{"compound": "abstraction reaction IrH(PF3)4 + CH3 → Ir(PF3)4 + CH4 in the gas phase", "method": "r2SCAN-D4//ωB97X-D3(BJ)", "remark": "the same calculation in ωB97M-V missed its lab check on transition metals' reaction enthalpies; strong spin-orbit coupling is left out", "ΔH_rxn at 298 K [kJ/mol]": -86.0}
{"compound": "reaction of ReCl5 with HI to form ReCl4I and HCl in the gas phase", "method": "CCSD(T)//ωB97X-D3(BJ)", "remark": "the same calculation in ωB97M-V missed its lab check on transition metals' reaction enthalpies; strong spin-orbit coupling is left out", "ΔH_rxn at 298 K [kJ/mol]": -23.9}
{"compound": "gas-phase silylation MgCp2 + SiH4 → Mg(SiH3)Cp + CpH", "method": "r2SCAN-D4//ωB97X-D3(BJ)", "remark": "not checked against measurements", "ΔH_rxn at 298 K [kJ/mol]": 131.4}
{"compound": "reaction of WH2Cl3 with H2 to form WH3Cl2 and HCl in the gas phase", "method": "PW6B95-D3(BJ)//ωB97X-D3(BJ)", "remark": "the same calculation in ωB97M-V missed its lab check on transition metals' reaction enthalpies; a structure keeps a stray imaginary mode; strong spin-orbit coupling is left out", "ΔH_rxn at 298 K [kJ/mol]": 99.0}